DFT (PBEsol) run on scheelite-type KTcO4, (001) slab, 9.4 Å film finished: calculated band gap = 3.43 eV
hybrid DFT (HSE06) run on Sr2MgIn3Al4 in P-4m2, Ga-for-Al substitution (site 1 of 3), 1 in 16 finished: mean density of states in a window of roughly ±0.4 eV centred on E_F = 0.223 states/eV per atom
hybrid DFT (HSE06) run on MgSc3Fe2 in P4/mmm, (110) slab, 4.4 Å film (remark: doubtful: it includes the strain energy of another functional's geometry) finished: γ_surf = 1.68 J m⁻²
MS0 run on Mg3Hf2 in R-3m, (11-20) slab, 7.9 Å film finished: WF = 3.42 eV